Simulation summary

When a Ge substitutional on Co in L12 VCo<sub>3</sub> (1 of 24 replaced) is calculated with HSEsol, the density of states within about 0.4 eV of the Fermi level is 0.361 states/eV per atom.
We ran PBEsol on a Sn substitutional on Ga in tetragonal HfZr<sub>2</sub>Ga<sub>2</sub> (P4/mbm, #127) (1 of 12 replaced) and found that its density of states within about 0.4 eV of the Fermi level is 0.979 states/eV per atom.
When a neutral vacancy on the Ni sublattice in tetragonal Pd<sub>2</sub>NiZn (P4/mmm, #123) (calculated in a cell of 32 atoms) is calculated with PBEsol, the density of states within about 0.4 eV of the Fermi level is 0.959 states/eV per atom, the spin polarisation near the Fermi level is -35.64 %, the net spin moment of the cell is 3.891 μB and the largest spin moment on one atom is 0.608 μB.
We ran r2SCAN+SOC on a neutral Sn-on-Ga antisite defect in orthorhombic ZnGaSnSb<sub>3</sub> (Imm2, #44) (calculated in a cell of 30 atoms) (remark: doubtful) and found that its density of states within about 0.4 eV of the Fermi level is 0.160 states/eV per atom.
When Sn substituting for Al (site 2 of 8) in Zr3NbAl12 (P4mm) (1 in 24) is calculated with HSE06, the density of states within about 0.4 eV of the Fermi level is 0.264 states/eV per atom.
When a N substitutional on O in trigonal Sc<sub>9</sub>In<sub>3</sub>O<sub>2</sub> (P-3m1, #164) (1 of 4 replaced) is calculated with SG4, the density of states within about 0.4 eV of the Fermi level is 0.883 states/eV per atom.
We ran r2SCAN on a neutral vacancy on the Mg sublattice (next to 4 Mg and 4 Pt) in triclinic Mg<sub>5</sub>Pt<sub>2</sub> (P-1, #2) (calculated in a cell of 28 atoms) and found that its density of states within about 0.4 eV of the Fermi level is 0.344 states/eV per atom.
We ran r2SCAN+SOC on a Sb substitutional on Te in tetragonal Pd<sub>7</sub>SnP<sub>2</sub>Te<sub>2</sub> (I4/mmm, #139) (1 of 4 replaced) (remark: doubtful: the average over energy may be far from the value at the Fermi level itself, and can even change the other way) and found that its density of states within about 0.4 eV of the Fermi level is 0.376 states/eV per atom.